Calculated properties

crystal	case	functional	remark	Ir 4f7/2 core-level binding energy (CLBE, Fermi-level reference, aligned to one measured peak) [eV]	XPS chemical shift of Ir 4f7/2 from the substrate component [eV]
adsorbate-free Ir (111) facet	surface Ir atom (bonded to 9 Ir, and to O of the adsorbate; 0.1 Å above the adsorbate-free surface's top heavy atom; one of 3 alike) beside intact adsorbed Ti(OMe)4, adsorbed at an areal density of 0.98/nm²	PBEsol ΔSCF on r2SCAN+rVV10 geometries	its lab check passed, but had no case like this	60.70	-0.10